First-principles data

gaseous LuO, name: lutetium monoxide by ωB97M-V//ωB97X-D3(BJ) → Lu 6s character of the vertically ionized orbital 85 %, proportion of the orbital vacated on vertical ionisation lying outside the occupied shells of the free atoms 9 %, root-mean-square orbital radius r_rms of the electron removed by vertical ionization 2.1 Å
gaseous Lu(OH)2, name: dihydroxolutetium by ωB97M-V//ωB97X-D3(BJ) → Lu 6s character of the vertically ionized orbital 74 %, Lu 5d character of the vertically ionized orbital 8 %, proportion of the orbital vacated on vertical ionisation lying outside the occupied shells of the free atoms 15 %, root-mean-square orbital radius r_rms of the electron removed by vertical ionization 2.0 Å